## NbTaN$_{2}$ [P$\bar{6}$]
DFT-LDA results
remark: doubtful: it includes the strain energy of another functional's geometry
energy relative to the ordered P$\bar{6}$2m structure: -1.488 meV/atom

## Ag$_{3}$Ca$_{3}$As$_{2}$P [P3]
GGA-PBEsol results
energy relative to the ordered P$\bar{6}$2m structure: -2.706 meV/atom